Density, by material and method

CsSmGeSe4 (P212121). In the lab it is 5.134 g/cm³ (orthorhombic, X-ray density). Calculations give 5.15 g/cm³ with HSEsol and 5.15 g/cm³ with r²SCAN+rVV10.

Cs2TiNb6O18 (P-3m1). In the lab it is 4.78 g/cm³ (powder). Calculations give 4.73 g/cm³ with r²SCAN.

AlSeI (P21/m). Experiment gives 3.3 g/cm³ (monoclinic). Calculations give 3.97 g/cm³ with r²SCAN+rVV10.

1T-VCl2. In the lab it is 3.09 g/cm³ (293 K). Calculations give 3.2 g/cm³ with r²SCAN+rVV10 and 3.27 g/cm³ with HSE06+D3.

NiAs-type RhBi (P63/mmc). Measurements give 12.65 g/cm³ (pycnometric) and 12.5 g/cm³ (powder, 293 K, annealed at 250 C, immersion in CCl4). Calculations give 12.49 g/cm³ with r²SCAN+rVV10, 12.55 g/cm³ with GGA-PBEsol, 12.32 g/cm³ with r²SCAN and 11.98 g/cm³ with GGA-PBE.

HgO (P3221). Experiment gives 11.14 g/cm³ (trigonal) and 11000 kg/m³, or 11 g/cm³ (trigonal, P3(1,2)21). Calculations give 11.09 g/cm³ with r²SCAN+D3(BJ), 10.61 g/cm³ with PBE+D3(BJ), 10.91 g/cm³ with GGA-PBEsol, 11.21 g/cm³ with r²SCAN+rVV10, 10.97 g/cm³ with r²SCAN+D4, 10.81 g/cm³ with rev-vdW-DF2 and 10.42 g/cm³ with HSE06+D3.

(NS2)(AsF6) (C2/m). Experiment gives 2.66 g/cm³ (monoclinic, single crystal, 293 K, X-ray density, X-ray diffraction). Calculations give 2.697 g/cm³ with HSE06+D3, 2.78 g/cm³ with rev-vdW-DF2, 2.81 g/cm³ with optB86b-vdW, 2.87 g/cm³ with r²SCAN+D3(BJ), 2.93 g/cm³ with r²SCAN+rVV10 and 2.86 g/cm³ with r²SCAN+D4.

nabimusaite (KCa12Si4O18(SO4)2F). Measurements give 2.92 g/cm³ (nabimusaite, trigonal, directly measured). Calculations give 3.08 g/cm³ with r²SCAN.

Sn4P3 (R-3m). Experiment gives 5.87 g/cm³ (As3Sn4 type, X-ray diffraction). Calculations give 5.77 g/cm³ with optB86b-vdW, 5.96 g/cm³ with GGA-PBEsol, 5.87 g/cm³ with r²SCAN+rVV10, 5.72 g/cm³ with rev-vdW-DF2, 5.78 g/cm³ with r²SCAN and 5.635 g/cm³ with GGA-PBE.

Na3Hg (P63/mmc). In the lab it is 3.56 g/cm³ (α, Na3As type, 307 K, X-ray density from lattice parameters). Calculations give 3.98 g/cm³ with r²SCAN and 3.8 g/cm³ with r²SCAN+rVV10.

plumbojarosite (PbFe6(SO4)4(OH)12). In the lab it is 3.665 g/cm³ (plumbojarosite, natural mineral, about 1% impurities), 3.64 g/cm³ (plumbojarosite), 3.7 g/cm³ (plumbojarosite, specific gravity) and 3.6 g/cm³ (plumbojarosite, printed as specific gravity). Calculations give 3.65 g/cm³ with r²SCAN+U+rVV10.

tetragonal YNbO4 (I41/a). In the lab it is 5.7 g/cm³ (fergusonite, tetragonal, natural mineral). Calculations give 5.56 g/cm³ with r²SCAN+rVV10, 5.502 g/cm³ with r²SCAN, 5.535 g/cm³ with HSE, 5.37 g/cm³ with GGA-PBE, 5.3 g/cm³ with BEEF-vdW and 5.616 g/cm³ with GGA-PBEsol.